Calculated properties

Within r²SCAN+rVV10, the (0001) facet of KXe₃₄Cl (P6̄m2) is found to have a surface energy of 0.11 J m-2.

Within HSE06, Ba2GeN2 (P42/mbc) is found to have a computed Eg (direct) of 0.31 eV and a bandgap calculated with spin–orbit coupling (SOC) of 0.28 eV.